Simulation summary

According to PET-MAD-S 1.6 (machine-learned potential), Sc3AlN4 (I4/mmm) (+1% biaxial strain in the (001) plane) has an energy relative to the unstrained cell of 2.789 meV/atom and a mean in-plane stress, positive in tension of 4.116 GPa. At the DFT (PBEsol) level, Ta3V7Si6 (P-62m, No. 189) shows a density of 8.060 g/cm³, a mean distance to the nearest neighbour of 2.483 Å, a lattice constant a of 7.232 Å, a lattice constant c of 4.858 Å and a mean distance from the Si site to its 11 nearest neighbours of 2.611 Å. According to DFT (PBE), Mg2CdZnS4 (I-42m, No. 121) (biaxially strained by -2.4% in the (001) plane) has a strain normal to the (001) plane of 3.191 %. At the r2SCAN meta-GGA level, Sc2Ru3Fe3C2 (P-4m2, No. 115) shows a density of states within about 0.2 eV of the Fermi level of 0.745 states/eV per atom, a spin polarisation near the Fermi level of -29.77 % and a largest spin moment on one atom of 2.277 μB. According to GFN1-xTB (tight binding), W3MoS2Se6 (P3m1, No. 156) (uniaxially strained by -3% along [1-100]) has an energy relative to the unstrained cell of 9.493 meV/atom and a uniaxial stress, positive in tension of -5.656 GPa. At the MACE-MPA-0 (machine-learned potential) level, Au4PbSnP4 (Amm2, No. 38) (biaxially strained by -1.5% in the (001) plane) shows an energy relative to the unstrained cell of 4.364 meV/atom and a mean in-plane stress, positive in tension of -2.232 GPa. According to r2SCAN meta-GGA, Cs2RbFeF5 (P4/mbm) has a largest spin moment on one atom of 3.700 μB. According to DFT (PBEsol), InB2AsBi2 (Cm) has a density of states within about 0.2 eV of the Fermi level of 0.340 states/eV per atom.